Simulation summary

zincblende boron nitride, missing nitrogen atom adjacent to beryllium at the boron position, charge +1, spin 1/2, about C3v symmetry, nucleus: B with 4 N at 1.55 to 1.60 Å, 2.4 Å from the atom with the most spin, mean of 6 alike by DD-PBE0 on HSE06 geometries -> isotropic ¹¹B hyperfine coupling constant 4.98 MHz, axial part b of the boron-11 hyperfine tensor (where A∥ = a + 2b) 0.87 MHz, ¹¹B quadrupolar coupling constant CQ 0.62 MHz, spin-up minus spin-down electron count in the atom's Voronoi cell 0.006 electrons